Within LDA, Hf3NbO8 (#65) is found to have a density of states within about 0.4 eV of the Fermi energy of 0.397 states/eV per atom.

Within PBEsol, Cu3W13 (Amm2) is found to have a density of states within about 0.4 eV of the Fermi energy of 0.721 states/eV per atom.

Within r2SCAN, ordered TiCo2In0.5Al0.5 (#123) (remark: doubtful) is found to have a calculated E_gap of 0.00 eV.

AuCu4Hf (#216) was studied in SG4, where its volume equals 13.4 Å^3/atom.

Within MACE-MPA-0 (machine-learned potential), Ru7Ga3 (C2/m) is found to have a volume of 14.1 Å^3/atom.

Within r2SCAN, CdInNaS4Zn (#1) (P1 atomic arrangement with 80% mixed pairs) is found to have a mass density of 3.828 g/cm3, an average nearest-neighbor distance of 2.416 Å, a lattice parameter along the a axis of 7.706 Å, a cell parameter along the b axis of 8.068 Å and a lattice constant c of 8.078 Å.

Cl6CsRuTl (#216) was studied in SevenNet-l3i5 (machine-learned potential), where its formation energy per atom equals -1.06 eV per atom.

Within PBEsol, Ge4TaZr5 (#83) (under biaxial strain of +2% in the (001) plane, other dimensions fixed) is found to have a ΔE vs. the undeformed cell of 14.75 meV/atom and an average in-plane stress (σ_xx + σ_yy)/2 (tensile > 0) of 6.439 GPa.

Within mBJ, diamond cubic elemental silicon is found to have an absorption edge at α = 10 μm⁻¹ of 3.216 eV, a reflectance R at λ = 589 nm of 32.18 %, a n at 589 nm of 3.622, an imaginary refractive index (589 nm) of 0.000, a n at 193 nm of 1.141 and an imaginary refractive index (193 nm) of 2.854. As measured, it has a refractive index of 3.49 (at 1350 nm).

Fe3Ni (#10) (uniaxial strain ∥ [100]: +2%) was studied in r2SCAN, where its net magnetization equals 2.24 μB/atom.

AgCu2GaTe4 (#121) was studied in WC, where its density of states within about 0.2 eV of the Fermi energy equals 0.612 states/eV per atom.

Within LDA, FeCoNi6 (P4/mmm) is found to have a second-order elastic constant C13 of 204.4 GPa, a second-order elastic constant C33 of 348.7 GPa, a second-order elastic constant C44 of 159.3 GPa, a maximum atom-resolved spin moment of 2.675 Bohr magnetons, a magnetocrystalline anisotropy energy E_MCA (positive favors an easy axis) of -0.029 meV/atom and a magnetocrystalline anisotropy energy density (positive for an easy axis) of -0.461 MJ/m³.

Within B1WC, BiCa4ClSe2 (#139) is found to have a calculated E_gap of 1.94 eV.

WSi2 (tungsten silicide) (#62) was studied in HSE06, where its density of states within about 0.4 eV of the Fermi energy equals 0.068 states/eV per atom.

Within HSE06, TiNi (R-3m) (remark: doubtful: it includes the strain energy of another functional's geometry) is found to have a relative total energy (P4/nmm phase taken as zero) of 196.0 meV/atom.

CsCl-type strontium monosulfide was studied in LDA, where its hole eff. mass (directional harmonic avg.) equals 0.416 mₑ.

Ni2PdPt2Ru (#123) (-2% biaxial strain parallel to (001)) was studied in WC, where its density of states within about 0.2 eV of the Fermi energy equals 1.498 states/eV per atom, its spin polarization ratio near the Fermi energy equals -33.64 % and its maximum atom-resolved spin moment equals 0.532 Bohr magnetons.

C2H6Cl5SeTa (Cmc21) (at 2 GPa) was studied in HSE06+D3, where its d_max from H to its first coordination shell equals 1.086 Å and its volume change equals -13.92 %.

ordered Sr0.5Ca0.5SnO3 (#123) was studied in GW (G0W0@r2SCAN), where its absorption edge at α = 10 μm⁻¹ equals 5.783 eV, its reflectance R at λ = 589 nm equals 8.973 %, its n at 589 nm equals 1.855, its imaginary refractive index (589 nm) equals 0.000, its n at 193 nm equals 2.140 and its imaginary refractive index (193 nm) equals 0.187.

Within vdW-DF2, TaAu3 (Pmmn) is found to have a calculated E_gap of 0.00 eV.

Within PBEsol, BaPbHgO2Br2 (Cm) is found to have a conduction-band effective mass of 0.69 mₑ.

Within r2SCAN, La2NiGa10 (I4/mmm) (+3% biaxial strain in the (100) plane, other dimensions held) is found to have a density of states within about 0.4 eV of the Fermi energy of 0.260 states/eV per atom and an average in-plane stress (σ_xx + σ_yy)/2 (tensile > 0) of 4.536 GPa.

PdCo2PtGe2 (Amm2) was studied in HSE12s, where its density of states within about 0.4 eV of the Fermi energy equals 0.239 states/eV per atom and its maximum atom-resolved spin moment equals 1.907 Bohr magnetons.

Pt2NiAl4 (R-3m) was studied in PBEsol, where its bulk modulus K equals 164 GPa.